{"compound": "ordered Mg0.5Zn1.5Rh", "space_group": "#11", "system": "(010) face, 4.0 Å thin film", "method": "r²SCAN", "electron work function [eV]": 3.67}
{"compound": "Ga2La2Mg", "system": "(100) slab, around 8 Å in thickness, indices relative to the ordered structure's axes", "method": "r²SCAN", "electron work function [eV]": 2.83}
{"compound": "CaTe3Y2", "system": "(010) slab, ≈9 Å thick, Ca → Mg substitution at the outermost Ca sites", "method": "r²SCAN", "electron work function [eV]": 2.86}
{"compound": "CoPt2Cu", "space_group": "R3m", "system": "(11-20) surface, 4.0 Å film", "method": "GGA-PBEsol", "electron work function [eV]": 5.08}
{"compound": "Ta2Nb2C3", "space_group": "R-3m", "system": "(11-20) surface, 7.8 Å film", "method": "HSE", "electron work function [eV]": 3.66}
{"compound": "indium(I) selenide", "space_group": "#63", "system": "(001) face, 15.0 Å thin film", "method": "DFT-LDA", "electron work function [eV]": 4.45}
{"compound": "Ti4MoIr3", "space_group": "I4/mmm", "system": "(100) surface, 10.9 Å film", "method": "r²SCAN", "electron work function [eV]": 4.59}
{"compound": "Cu2PdY3", "space_group": "#123", "system": "(110) face, 7.3 Å thin film", "method": "r2SCAN+rVV10", "electron work function [eV]": 3.31}
{"compound": "Rh5Zn", "space_group": "#123", "system": "(101) face, 5.2 Å thin film", "method": "HSE12s", "electron work function [eV]": 4.70}
{"compound": "AsLaRh2Sb", "space_group": "#129", "system": "(100) face, 4.4 Å thin film", "method": "DFT-LDA", "electron work function [eV]": 4.09}
{"compound": "Al2Ir2La", "space_group": "#129", "system": "(100) face, 12.8 Å thin film", "method": "r2SCAN+D3(BJ)", "electron work function [eV]": 3.92}
{"compound": "PtAg2", "space_group": "P2/m", "system": "(100) surface, 13.9 Å film", "method": "HSE", "remark": "doubtful", "electron work function [eV]": 4.68}
{"compound": "BaGa3Mg", "space_group": "#119", "system": "(100) face, 6.8 Å thin film", "method": "HSE", "electron work function [eV]": 3.57}
{"compound": "BaScSn", "space_group": "#129", "system": "(100) face, 12.4 Å thin film", "method": "r2SCAN+rVV10", "electron work function [eV]": 3.03}
{"compound": "Ba2InMg6", "space_group": "#12", "system": "(100) face, 21.2 Å thin film", "method": "optB88-vdW", "electron work function [eV]": 2.70}
{"compound": "AuHfPt2", "system": "(110) slab, ≈12 Å thick, Au → Pd substitution at the outermost Au sites", "method": "HSE", "electron work function [eV]": 4.39}
{"compound": "CaRuP", "space_group": "P4/nmm", "system": "(100) surface, 12.1 Å film", "method": "GGA-PBEsol", "electron work function [eV]": 3.21}
{"compound": "Cu3Pt3Ti2", "space_group": "#155", "system": "(10-10) face, 8.1 Å thin film", "method": "GGA-PBEsol", "electron work function [eV]": 4.57}
{"compound": "Pt2Ru5", "space_group": "#71", "system": "(010) face, 3.8 Å thin film", "method": "vdW-DF", "electron work function [eV]": 4.79}
{"compound": "CaLa4Y", "space_group": "P4/mmm", "system": "(110) surface, 10.4 Å film", "method": "GGA-PBEsol", "electron work function [eV]": 2.90}
{"compound": "GeSeTe", "space_group": "P3m1", "system": "sheet, 2 layers", "method": "rev-vdW-DF2", "remark": "doubtful", "electron work function [eV]": 5.31}
{"compound": "PdGaO2", "space_group": "R-3m", "system": "(11-20) surface, 4.4 Å film", "method": "HSE", "electron work function [eV]": 4.11}
{"compound": "Y4ZnGa3", "space_group": "Imm2", "system": "(010) surface, 4.3 Å film", "method": "GGA-PBEsol", "electron work function [eV]": 3.18}
{"compound": "IrScY", "space_group": "#62", "system": "(001) face, 17.1 Å thin film", "method": "vdW-DF-C09", "electron work function [eV]": 2.37}